{"compound": "Ca2Cu3Al2", "space_group": "C2/m", "method": "DFT-r2SCAN", "d_NN(Cu–Al) [Å]": 2.46, "d_NN(Ca–Cu) [Å]": 2.96}
{"compound": "CuPtScZr", "space_group": "No. 216", "method": "DFT-r2SCAN", "d_NN(Sc–Cu) [Å]": 2.84, "d_NN(Sc–Pt) [Å]": 2.84, "d_NN(Zr–Pt) [Å]": 2.84}
{"compound": "NiPdRhV", "space_group": "No. 119", "method": "DFT-r2SCAN", "d_NN(Ni–Pd) [Å]": 2.57, "d_NN(V–Rh) [Å]": 2.57}
{"compound": "Li3O12P3V2", "space_group": "No. 14", "method": "r2SCAN+U", "d_NN(P–O) [Å]": 1.50, "d_NN(V–O) [Å]": 1.91, "d_NN(Li–O) [Å]": 1.92}
{"compound": "Ba2Se3", "space_group": "No. 109", "method": "r2SCAN+rVV10", "Se–Se nearest-neighbor distance [Å]": 2.40, "d_NN(Ba–Se) [Å]": 3.18}
{"compound": "Sc5Co2AuIn2", "space_group": "P4/mbm", "method": "DFT-r2SCAN", "d_NN(Sc–Co) [Å]": 2.50, "d_NN(Sc–Au) [Å]": 2.89, "d_NN(Co–In) [Å]": 3.02}
{"compound": "BiPdSb", "space_group": "No. 198", "method": "DFT-r2SCAN", "d_NN(Pd–Sb) [Å]": 2.70, "d_NN(Pd–Bi) [Å]": 2.80}
{"compound": "GdRh2", "space_group": "No. 227", "method": "DFT-r2SCAN", "Rh–Rh nearest-neighbor distance [Å]": 2.66, "d_NN(Gd–Rh) [Å]": 3.12}
{"compound": "Ca2Ni3Sn", "space_group": "No. 166", "method": "DFT-r2SCAN", "d_NN(Ni–Sn) [Å]": 2.61, "d_NN(Ca–Ni) [Å]": 3.06}
{"compound": "LiPdPaTe3", "space_group": "P21/m", "method": "r2SCAN+rVV10", "d_NN(Pd–Te) [Å]": 2.67, "d_NN(Li–Te) [Å]": 2.86, "d_NN(Pa–Te) [Å]": 3.07}
{"compound": "Y3Mg7Cu2", "space_group": "R-3m", "method": "DFT-r2SCAN", "d_NN(Mg–Cu) [Å]": 2.66, "Mg–Mg nearest-neighbor distance [Å]": 2.93, "d_NN(Y–Cu) [Å]": 3.41, "d_NN(Y–Mg) [Å]": 3.47}
{"compound": "CuRuZr2", "space_group": "No. 123", "method": "DFT-r2SCAN", "d_NN(Zr–Cu) [Å]": 2.82, "d_NN(Zr–Ru) [Å]": 2.82}